DFT-PBEsol run on BAlP2 (space group P-4m2) finished: m_h* (harmonic average over directions) = 0.345 m0
DFT-PBEsol run on CdAl2S4 (space group Fd-3m), on the lattice of ZnAl2S4 finished: m_h* (harmonic average over directions) = 0.589 m0
DFT-PBEsol run on KNbO2 (space group P63/mmc) finished: m_h* (harmonic average over directions) = 0.522 m0, G_VRH = 97.09 GPa, Hill-averaged Young's modulus = 240.4 GPa, stiffness matrix element C11 = 322.0 GPa, stiffness matrix element C12 = 106.6 GPa
DFT-PBEsol run on Li6BiSb (space group P4/mmm), 1 + 1 superlattice finished: m_h* (harmonic average over directions) = 0.244 m0, G_VRH = 25.13 GPa, Hill-averaged Young's modulus = 59.84 GPa, Voigt-Reuss-Hill Poisson ratio ν_VRH = 0.191, longitudinal wave velocity of the polycrystalline aggregate = 3.901 km/s, isotropic aggregate V_S = 2.412 km/s
DFT (r2SCAN) run on Li2CN2 (space group I4/mmm), +3% biaxial strain in the (001) plane, other dimensions held finished: m_h* (harmonic average over directions) = 1.185 m0, strain energy = 5.139 meV atom⁻¹, mean biaxial stress (tension positive) = 2.565 GPa
DFT-PBEsol run on Rb4I3F (space group Pm-3m) (remark: doubtful) finished: m_h* (harmonic average over directions) = 7.086 m0
PBE+D3 run on NaLi3I4 (space group Pm-3m) (remark: doubtful) finished: m_h* (harmonic average over directions) = 0.697 m0
GLLB-SC run on HgBeS2 (space group R3m) finished: m_h* (harmonic average over directions) = 0.468 m0
PBE+D3 run on Al2PSb (space group P-4m2), at 1 GPa finished: m_h* (harmonic average over directions) = 0.241 m0
DFT-PBE run on ScAlN2 (space group P-4m2), -0.75% biaxial strain in the (100) plane finished: m_h* (harmonic average over directions) = 1.946 m0, strain energy = 1.413 meV atom⁻¹, mean biaxial stress (tension positive) = -2.405 GPa
DFT-PBEsol run on Rb3KH4 (space group Pm-3m) finished: m_h* (harmonic average over directions) = 0.782 m0, G_VRH = 9.52 GPa, Hill-averaged Young's modulus = 22.95 GPa, Γ-point frequency of the computational cell's topmost phonon branch = 605.0 cm^-1, mixing energy relative to KH and RbH in the Fm-3m structure = 5.699 meV atom⁻¹, Voigt-Reuss-Hill Poisson ratio ν_VRH = 0.206
revPBE run on zinc-blende GaP (space group F-43m), +2.4% biaxial strain in the (001) plane finished: m_h* (harmonic average over directions) = 0.205 m0; vs measured: unstrained GaP (sphalerite, F-43m): hole mass = 0.67 m_e
DFT (LDA) run on ScAuO2 (space group P63/mmc) finished: m_h* (harmonic average over directions) = 0.606 m0
DFT-PBEsol run on InOF (space group R-3m) (remark: doubtful) finished: m_h* (harmonic average over directions) = 3.273 m0
DFT (r2SCAN) run on ZrSiC2 (space group R3m) finished: m_h* (harmonic average over directions) = 0.819 m0
DFT-PBEsol run on NaPCO (space group R3m) finished: m_h* (harmonic average over directions) = 1.246 m0